Computed values

We ran r²SCAN on Ar at the Cu/TiN coincidence phase boundary with (111) planes facing each other and N-terminated TiN (one solute atom per 0.66 nm², matched at 4:3 surface cells, rotated by 30°, TiN strained by -2.4% and -2.4%) (remark: this method missed its lab check; an idealized interface, with no sites tried inside the TiN) and found that its Rice-Wang change in the work of separation per solute atom (negative if embrittling) (solute on the Cu fracture surface) is -5.27 eV and its change in the work of separation per area (solute on the Cu fracture surface) is -1.27 J/m².
When Mn occupying Si sites at the (211) twin boundary of C11b MoSi2 (one solute atom per 0.85 nm²) is calculated with RPBE (remark: not checked against measurements), the Rice-Wang change in the work of separation per solute atom (negative if embrittling) (solute at its most stable site on either fracture surface) is 0.41 eV.
We ran PBEsol on Co at the Mo(110)/TiN(111) coincidence interface with N-terminated TiN (one solute atom per 0.98 nm², matched at 14:13 surface cells, rotated by 0.8°, TiN strained by 0.2% and -2.7%) (remark: the same calculation in r2SCAN missed its lab check; an idealized interface, with no sites tried inside the TiN; the fracture surfaces are metastable) and found that its Rice-Wang change in the work of separation per solute atom (negative if embrittling) (solute on the Mo fracture surface) is -0.65 eV.
We ran RPBE+D4 on Cl substituting for Mo at the coincidence interface of tetragonal MoSi2(110) with two sheets of graphene (one solute atom per 0.71 nm², matched at 4:13 surface cells, rotated by 13.9°, graphene strained by 2.1% and 1.8%) (remark: the same calculation in r2SCAN missed its lab check; an idealized interface, with no sites tried inside the graphene) and found that its Rice-Wang change in the work of separation per solute atom (negative if embrittling) (solute on the MoSi2 fracture surface) is -1.56 eV.
We ran RPBE on Ti substituting for Si at the coincidence interface of Si-terminated CoSi2(111) with Ru(0001) (one solute atom per 0.86 nm², matched at 7:13 surface cells, rotated by 5.2°, Ru strained by 2% and 2%) (remark: the same calculation in r2SCAN missed its lab check; an idealized interface, with no sites tried inside the Ru; the conductor would break within itself first) and found that its Rice-Wang change in the work of separation per solute atom (negative if embrittling) (solute on the CoSi2 fracture surface) is 0.25 eV.
When Ge at the Σ11 (332)[1-10] symmetric tilt grain boundary in bcc Mo (one solute atom per 0.93 nm²) is calculated with RPBE (remark: only its sign in r2SCAN was checked against measurements), the Rice-Wang change in the work of separation per solute atom (negative if embrittling) (solute at its most stable site on either fracture surface) is -1.29 eV.
When interstitial aluminum at the (11-21) twin boundary in TaN (WC structure type) (one solute atom per 0.66 nm²) is calculated with RPBE (remark: not checked against measurements), the Rice-Wang change in the work of separation per solute atom (negative if embrittling) (solute at its most stable site on either fracture surface) is -3.74 eV.
When boron at the Σ5 (210)[001] symmetric tilt grain boundary in bcc tungsten (one solute atom per 0.90 nm²) is calculated with r²SCAN (remark: only its sign was checked against measurements; may depend strongly on the coverage; the fracture surfaces are metastable), the Rice-Wang change in the work of separation per solute atom (negative if embrittling) (solute at its most stable site on either fracture surface) is 0.28 eV.
We ran r²SCAN on interstitial N at a Σ5 (310)[001] symmetric tilt grain boundary in C1-structured NiSi2 (one solute atom per 0.92 nm²) (remark: not checked against measurements; may depend strongly on the coverage; the fracture surfaces are metastable; the cut leaves faces that lie above the crystal's plain ones) and found that its Rice-Wang change in the work of separation per solute atom (negative if embrittling) (solute at its most stable site on either fracture surface) is -0.80 eV, its change in the work of separation per area (solute at its most stable site on either fracture surface) is -0.14 J/m² and its free-surface segregation energy from an interstitial site in bulk NiSi2 (negative if bound) (solute at its most stable site on either fracture surface) is -2.77 eV.
When boron on Si sites in the B20 CoSi(001) / N-terminated TiN(111) coincidence interface (one solute atom per 1.15 nm², matched at 6:15 surface cells, rotated by 0°, TiN strained by 1.5% and -2.4%) is calculated with RPBE (remark: the same calculation in r2SCAN missed its lab check; an idealized interface, with no sites tried inside the TiN; the host has moments that may be an artifact; the interface was relaxed in a higher electronic state), the Rice-Wang change in the work of separation per solute atom (negative if embrittling) (solute on the CoSi fracture surface) is 0.59 eV.
We ran PBEsol on Ti substituting for Co at the coincidence interface of Si-terminated CoSi2(111) with Si-terminated 3C-SiC(111) (one solute atom per 1.10 nm², matched at 9:13 surface cells, rotated by 13.9°, SiC strained by 1.5% and 1.5%) (remark: the same calculation in r2SCAN missed its lab check; an idealized interface, with no sites tried inside the SiC; may depend strongly on the coverage) and found that its Rice-Wang change in the work of separation per solute atom (negative if embrittling) (solute on the CoSi2 fracture surface) is 0.15 eV.
When Pd impurity at the Sigma 11 (332) symmetric tilt boundary about [1-10] in fcc Cu (one solute atom per 1.20 nm²) is calculated with PBEsol (remark: only its sign in r2SCAN was checked against measurements), the Rice-Wang change in the work of separation per solute atom (negative if embrittling) (solute at its most stable site on either fracture surface) is 0.11 eV.
When Ni segregated to the coincidence interface between Ru(0001) and TiN(001) (one solute atom per 1.01 nm², matched at 16:11 surface cells, rotated by 4.3°, TiN strained by 3.1% and -0.2%) is calculated with RPBE (remark: the same calculation in r2SCAN missed its lab check; an idealized interface, with no sites tried inside the TiN), the Rice-Wang change in the work of separation per solute atom (negative if embrittling) (solute on the Ru fracture surface) is 0.62 eV.
When Mn substituting for Ru at the coincidence interface of RuAl(110) with N-terminated TiN(111) (one solute atom per 1.64 nm², matched at 13:21 surface cells, rotated by 11.3°, TiN strained by 1.7% and -1.2%) is calculated with PBEsol (remark: the same calculation in r2SCAN missed its lab check; an idealized interface, with no sites tried inside the TiN), the Rice-Wang change in the work of separation per solute atom (negative if embrittling) (solute on the TiN fracture surface) is -0.34 eV.
We ran r²SCAN on solute Ti at the coherent Rh(111)/Ru(0001) heterointerface (one solute atom per 0.75 nm², matched at 1:1 surface cells, rotated by 0°, Ru strained by -0.6% and -0.6%) (remark: this method missed its lab check; an idealized interface, with no sites tried inside the Ru; the host has moments that may be an artifact; the conductor would break within itself first) and found that its Rice-Wang change in the work of separation per solute atom (negative if embrittling) (solute on the Rh fracture surface) is -0.56 eV and its change in the work of separation per area (solute on the Rh fracture surface) is -0.12 J/m².
When Mg-doped Ru(0001)/bcc Ta(110) coincidence interface (one solute atom per 0.76 nm², matched at 6:5 surface cells, rotated by 19.5°, Ta strained by 0.2% and -1.8%) is calculated with RPBE (remark: the same calculation in r2SCAN missed its lab check; an idealized interface, with no sites tried inside the Ta; the conductor would break within itself first), the Rice-Wang change in the work of separation per solute atom (negative if embrittling) (solute on the Ru fracture surface) is -1.22 eV.
When Zn substituting for Al at the (211) twin boundary in θ-CuAl2 (one solute atom per 0.74 nm²) is calculated with RPBE (remark: not checked against measurements), the Rice-Wang change in the work of separation per solute atom (negative if embrittling) (solute at its most stable site on either fracture surface) is -0.26 eV.
When P on the Mo site at the coincidence interface between tetragonal MoSi2(110) and N-terminated TaN(0001) in the WC structure (one solute atom per 0.71 nm², matched at 4:9 surface cells, rotated by 0.1°, TaN strained by 2.8% and 2.5%) is calculated with RPBE (remark: the same calculation in r2SCAN missed its lab check; an idealized interface, with no sites tried inside the TaN; the fracture surfaces are metastable), the Rice-Wang change in the work of separation per solute atom (negative if embrittling) (solute on the TaN fracture surface) is -1.67 eV.
We ran PBEsol on Mn replacing Sc at the coincidence heterointerface of Al3Sc(111) and the Ta-terminated (0001) face of WC-prototype TaN (one solute atom per 0.87 nm², matched at 1:4 surface cells, rotated by 0°, TaN strained by -1.6% and -1.6%) (remark: the same calculation in r2SCAN missed its lab check; an idealized interface, with no sites tried inside the TaN; the conductor would break within itself first) and found that its Rice-Wang change in the work of separation per solute atom (negative if embrittling) (solute on the Al3Sc fracture surface) is 0.04 eV.
When Al segregant at the N-terminated Ir(111)/WC-type TaN(0001) coincidence interface (one solute atom per 1.02 nm², matched at 16:13 surface cells, rotated by 13.9°, TaN strained by 2.7% and 2.7%) is calculated with RPBE (remark: the same calculation in r2SCAN missed its lab check; an idealized interface, with no sites tried inside the TaN; the fracture surfaces are metastable), the Rice-Wang change in the work of separation per solute atom (negative if embrittling) (solute on the Ir fracture surface) is 0.31 eV.
When Ru replacing Ti at the coherent interface between C54-TiSi2(001) and O-terminated α-quartz SiO2(0001) (one solute atom per 0.59 nm², matched at 1:1 surface cells, rotated by 0.1°, SiO2 strained by -2.9% and -3.4%, with a the shortest axis and c the longest) is calculated with PBEsol (remark: the same calculation in r2SCAN missed its lab check; an idealized interface, with no sites tried inside the SiO2; the conductor would break within itself first; the fracture surfaces are metastable; the bare oxygen-rich face may have a lower form), the Rice-Wang change in the work of separation per solute atom (negative if embrittling) (solute on the TiSi2 fracture surface) is -0.42 eV.
We ran PBEsol on hydrogen segregated at the Cu(111)∥Al-terminated wz-AlN(0001) coincidence interface (one solute atom per 0.72 nm², matched at 13:9 surface cells, rotated by 13.9°, AlN strained by -2.2% and -2.2%) (remark: the same calculation in r2SCAN missed its lab check; an idealized interface, with no sites tried inside the AlN; the conductor would break within itself first) and found that its Rice-Wang change in the work of separation per solute atom (negative if embrittling) (solute on the Cu fracture surface) is -0.48 eV.
When Al substituting for Si at the coincidence NiSi2–TiN interface (Si-terminated NiSi2(111), N-terminated TiN(111)) (one solute atom per 0.88 nm², matched at 7:12 surface cells, rotated by 10.9°, TiN strained by -2.8% and -2.8%) is calculated with r²SCAN (remark: this method missed its lab check; an idealized interface, with no sites tried inside the TiN; may not be fully relaxed; the conductor would break within itself first; the fracture surfaces are metastable), the Rice-Wang change in the work of separation per solute atom (negative if embrittling) (solute on the TiN fracture surface) is -0.06 eV and the change in the work of separation per area (solute on the TiN fracture surface) is -0.01 J/m².
When Nb at the coincidence interface of Cu(111) with bcc Ta(110) (one solute atom per 0.78 nm², matched at 14:10 surface cells, rotated by 10.2°, Ta strained by 3.1% and -2.7%) is calculated with RPBE (remark: the same calculation in r2SCAN missed its lab check; an idealized interface, with no sites tried inside the Ta; the conductor would break within itself first), the Rice-Wang change in the work of separation per solute atom (negative if embrittling) (solute on the Ta fracture surface) is 0.91 eV.